Calculations on monoclinic AlGaO3 with DFT-r2SCAN yield a mean Bader basin volume (Ga) of 8.2 Å³, a mean Bader basin volume (Al) of 3.3 Å³ and a mean Bader basin volume (O) of 12.6 Å³. Calculations on CaCu2Zn2 (space group I4/mmm) with DFT-r2SCAN yield a mean Bader basin volume (Ca) of 13.9 Å³, a mean Bader basin volume (Cu) of 19.0 Å³ and a mean Bader basin volume (Zn) of 17.2 Å³. Calculations on Co2Sn3 (space group C2/c) with DFT-r2SCAN yield a mean Bader basin volume (Co) of 14.4 Å³ and a mean Bader basin volume (Sn) of 22.0 Å³. Calculations on Cd8Ge4Sr3 (space group I4/mmm) with DFT-r2SCAN yield a mean Bader basin volume (Sr) of 20.7 Å³, a mean Bader basin volume (Cd) of 24.3 Å³ and a mean Bader basin volume (Ge) of 27.4 Å³. Calculations on Al2Au12Ca5 (space group C2/m) with DFT-r2SCAN yield a mean Bader basin volume (Ca) of 13.5 Å³, a mean Bader basin volume (Au) of 26.1 Å³ and a mean Bader basin volume (Al) of 7.7 Å³. Calculations on strontium chromate(VI) (SrCrO4) (space group Cmcm) with DFT-r2SCAN yield a mean Bader basin volume (Sr) of 16.9 Å³, a mean Bader basin volume (Cr) of 7.0 Å³ and a mean Bader basin volume (O) of 17.3 Å³. With DFT-r2SCAN, we obtain for Cs4TlPb3F12 (space group Im-3m) a mean Bader basin volume (Cs) of 37.5 Å³, a mean Bader basin volume (Tl) of 21.3 Å³, a mean Bader basin volume (Pb) of 20.5 Å³ and a mean Bader basin volume (F) of 17.5 Å³. With r²SCAN+rVV10, we obtain for Cl6Cs2NaTl3 (space group C2/m) a mean Bader basin volume (Cs) of 37.8 Å³, a mean Bader basin volume (Na) of 10.0 Å³, a mean Bader basin volume (Tl) of 33.8 Å³ and a mean Bader basin volume (Cl) of 34.9 Å³.